Calculated properties

Formula  Symmetry  Case  Functional  Remark  Result
NaCl-type AlN with 4.17% Zn and 4.17% Ti substitution on the cation sublattice  -  σ = 0, single SQS configuration, Al₄₄Zn₂Ti₂N₄₈  r2SCAN+rVV10  this method missed its lab check  ΔE relative to wurtzite 298.6 meV per formula unit
Ta2Be  I4/mcm  r2SCAN structure  r2SCAN + SOC + Boltzmann transport with a constant mean free path  the same calculation in r2SCAN missed its lab check  low-field ordinary Hall constant at 295 K for a field applied along the a direction (positive if hole-like) 1.78 ×10⁻¹⁰ m³/C; ordinary Hall coefficient R0 in the low-field limit (T = 295 K, H ∥ c, negative for electrons) 5.06 ×10⁻¹⁰ m³/C; direction-averaged ordinary low-field Hall coefficient RH at 295 K (negative for electrons) 2.87 ×10⁻¹⁰ m³/C
amorphous InGaZnO₄ bearing 6.9 OH groups per square nanometer  -  C atom (in C2H6GaO; bonded to 2 H, C and Ga) of the adsorbed product of the step O-GaEt2* + H2O → O-GaEt(OH)* + C2H6 (earlier: GaEt3 binds at O-H and loses Et as C2H6), adsorbed at a surface density of 0.86 × 10¹⁴ per cm²  HSE06 ΔSCF on r2SCAN+rVV10 geometries  its lab check passed, but had no case like this; one small patch, and a learned potential made the glass; the surface is metastable, as it has a lower form; the product may have lower forms  carbon 1s ionisation energy referred to the adsorbate-free surface's vacuum level after calibration against a single measured line 289.51 eV
gas-phase ion-pair formation e⁻ + SiF3(OMe) → SiF3⁻ + OCH3⁺ (rearranged) + e⁻  -  -  PBE0-D3(BJ)//ωB97X-D3(BJ)  not checked against measurements  0 K thermochemical limit for the reaction 10.16 eV
pair of neutral As and Zr atoms in vacuum  -  lowest-energy electronic solution found  scalar-relativistic r2SCAN  -  gap from the lowest to the next electron configuration found with the atoms 2.2 Å apart 0.34 eV
α-cristobalite SiO₂(101) with 4.9 Q3 silanols per nm²  -  etch step (*O)2SiF2 + H2O(g) → (*O)SiF2(OH) + *OH (H2O breaking the Si-O back bond; once the site has reacted with 1 HF), 1.63 nm² slab cell  HSE06-D3(BJ)//r2SCAN+rVV10  r2SCAN+rVV10 missed its lab check on barriers; a higher saddle may lie on the way  intrinsic barrier from the adsorbed state 1.44 eV; apparent activation barrier relative to the separated reactants 0.74 eV; reverse activation energy 0.86 eV
a free-standing (111) film of 5 cation layers cut from polar orthorhombic (Pca21) HfO2  -  polar axis c, 1×2 cell, with 3 × (F⁻ added on the positive face and O replaced by F on the negative face) per 90 Å² cell  PBEsol on r2SCAN+rVV10 geometries  not checked against measurements  ΔE_bulk of the parent phase relative to the m-phase (P21/c) 60.0 meV per cation; vacuum level difference between the polar faces (positive minus negative) 0.64 eV
otherwise hydrogen-covered silicon (110) face  -  band of the symmetric C-H stretch of CH3 bonded to Si (one mode per cell) at the reacting site before the step SiH2CH3* → SiH* + CH4(g) (at two bonded surface atoms (Si-SiH2CH3 and Si-H)), 1.3 nm² per periodic cell  r2SCAN+rVV10  not checked against measurements; this method's intensities are noisy on Si and Ge, and weak ones by twofold or more  IR intensity per cell with the field normal to the surface 4.2 km/mol